First-principles data

With HISS, we obtain for Mg on Si's site next to Si on N's site in β-Si3N4 (space group P63/m) (on the N site with 3 Si neighbours at a mean 1.74 Å, net spin 1 μB at charge -2 and 0 μB at charge -3) (remark: the pair isn't bound at some charges) a mass-weighted lattice relaxation ΔQ between the -2 and -3 charge states of 2.59 amu^½ Å and a maximum displacement of any atom between the q = -2 and q = -3 geometries of 0.27 Å. With RPBE on r2SCAN geometries, we obtain for an additional phosphorus atom in the amorphous Ir$_{45}$Ta$_{55}$ matrix (relaxed from the largest voids, mean over sites) (remark: not checked against measurements; a learned potential made the glass) an E$_{sol}$ (ref. bulk P) of -1.05 eV and a solution energy at the transition state of the lowest-barrier hop (bulk P reference) of -0.13 eV. With r2SCAN+rVV10, we obtain for a 6-atom bismuth cluster supported on monolayer PtSe$_2$ in the 1T phase (lowest form found, unreacted with the surface) (remark: this method missed its lab check) an island binding energy per atom with respect to well-separated adatoms (> 0 if bound) of 1.52 eV, an adatom detachment energy (one atom, final state an isolated adatom) of 1.77 eV, a per-atom atomization energy of the supported cluster, to free atoms and the bare surface of 2.14 eV, an E_4 + E_2 − E$_N$ (adsorbed clusters, N the total number of atoms) of 1.33 eV and an E_3 + E_3 − E$_N$ (adsorbed clusters, N the total number of atoms) of 2.01 eV. Calculations on the removal of one surface atom as GaCl3(g) on GaN(0001) after 3.8 HCl per nm² adsorb on a surface having three Ga–OH and one Ga–H$_2$O per four top-layer Ga atoms (1.05 nm² cell) with HSE06//r2SCAN+rVV10 (remark: not checked against measurements; a rebuilt layer, which a real surface needn't reach; an upper bound; the polar slab has an unscreened field; the starting surface has a lower form) yield an E$_{removal}$ (easiest site found, any ligands from the surface) of 3.80 eV. With HSE06 ΔSCF on r2SCAN geometries, we obtain for an O atom (neighbours Ga at 1.98 Å (which has 5 O), In at 2.19 Å (4 O), In at 2.26 Å (6 O), In at 2.30 Å (5 O); 2.63 Å from the defect) at an O vacancy holding one H (charge +1; as H on metal; the missing O was bonded to 3 In and 1 Ga; nearest metals In at 2.1 Å, In at 2.1 Å, Ga at 2.4 Å, In at 2.6 Å and In at 3.6 Å) in a-InGaO (In:Ga = 3:1) (remark: not checked against measurements; a learned potential made the glass; without the cell's charged background, about 0.2 eV higher per unit of positive charge) an O 1s XPS binding energy shift vs. the mean over O atoms in the defect-free film of 0.36 eV. With r2SCAN, we obtain for Pt (space group #225) (in tension along [100], other stresses relaxed) (remark: a lower, probably false magnetic state was set aside; past the first instability in r2SCAN) a lateral strain in the [010] direction at 22.5% elongation of -5.7 %, a lateral strain in the [010] direction at 25% elongation of -6.0 %, a lateral strain in the [010] direction at 27.5% elongation of -6.4 %, a lateral strain in the [010] direction at 30% elongation of -6.7 %, a lateral strain in the [010] direction at 32.5% elongation of -6.9 % and a lateral strain in the [010] direction at 35% elongation of -7.2 %. With PBEsol on HSE06 geometries, we obtain for C on O's site next to Ca on Al's site in alpha-Al2O3 (space group R-3c) (charge 0, spin 1/2, about C1 symmetry, nucleus: O with 3 Al at 1.82 to 2.07 Å, 2.38 Å from the atom with the most spin) (remark: this charge is never the stable one) an isotropic hyperfine parameter a for ¹⁷O of -70.9 MHz, an anisotropic ¹⁷O hyperfine coupling constant b (A∥ = a + 2b) of -21.0 MHz, a nuclear quadrupole coupling constant of ¹⁷O of 2.30 MHz and a Voronoi spin population of the atom of 0.133 electrons. With PBEsol ΔSCF on r2SCAN+rVV10 geometries, we obtain for a surface O atom (bonded to H and Zn, and to Al of the adsorbate; donating an H bond to O; level with the adsorbate-free surface's top heavy atom) beside the adsorbed product of the step O-H* + AlMe3 → O-AlMe2* + CH4 on hydroxylated wurtzite ZnO(10$\bar{1}$0), with 3.0 terminal OH, 3.0 bridging OH and 3.0 H$_2$O per nm² of surface (coverage 0.75 per nm²) (remark: its lab check passed, but had no case like this; the product may have lower forms) an O 1s binding energy (referenced to the vacuum level of the adsorbate-free surface, calibrated to one measured line) of 536.06 eV and an O 1s binding energy shift relative to the substrate peak of 1.01 eV. With r2SCAN+rVV10, we obtain for the reaction O-H* + GeCl4 + pyridine → O-GeCl3* + pyridine·HCl (first ligand exchange) on (101)-oriented alpha-cristobalite SiO$_2$ with a silanol number of 4.9 OH/nm2 (all single silanols) (1.63 nm² cell) a ΔE$_{ZPE}$ for the forward barrier from the adsorbed state of -0.03 eV, a change in zero-point energy from the separated reactants to the transition state of 0.02 eV, a zero-point correction to the co-adsorption energy of both molecules before reaction of 0.05 eV and a change in zero-point energy from isolated reactants to isolated products of -0.06 eV. Calculations on the reaction HCl(g) → HCl(surface, split or whole) on hydroxylated MgO(111), with 13.1 bridging OH per nm², after adsorbing 2.2 HCl per nm² (0.92 nm² cell) with RPBE//r2SCAN+rVV10 (remark: not checked against measurements) yield an average ΔE of reaction over the coverage range from zero to the present coverage of -0.53 eV and a mean differential reaction energy over the coverage step from 1.1 per nm² to this coverage of -0.39 eV. Calculations on F$_{O}$–Ti$_{Hf}$ in HfO$_2$ (space group #29) (charge -1, spin 1, on the O site with 3 Hf at a mean 2.10 Å, about C1 symmetry, nucleus: Hf with 7 O at 2.06 to 2.22 Å, 3.37 Å from the atom with the most spin) with HSE06 (remark: hardly checked against measurements for such a metal; the electron may be partly the host's own; the isotropic part lacks core polarization) yield an isotropic hyperfine coupling constant of ¹⁷⁷Hf of 4.19 MHz and a ¹⁷⁷Hf anisotropic hyperfine parameter b (A∥ = a + 2b) of -0.14 MHz. With ωB97X-D3(BJ), we obtain for gas-phase ligand exchange between PtH(CH$_3$)(CO)$_2$ and SiH$_4$ to form PtH$_2$(CO)$_2$ and SiH$_3$CH$_3$ a r(Pt–C) of the reacting bond in the first reactant of 2.09 Å, a Mayer bond order of the reacting Pt-C bond in the first reactant of 0.86, a Hirshfeld charge q_Pt in reactant 1 of 0.19 e, a length of the silicon–hydrogen bond that reacts in the second reactant of 1.48 Å, a second-reactant Mayer bond order for the Si–H bond that undergoes reaction of 0.96 and a charge on the silicon centre in the second reactant by Hirshfeld partitioning of 0.29 e.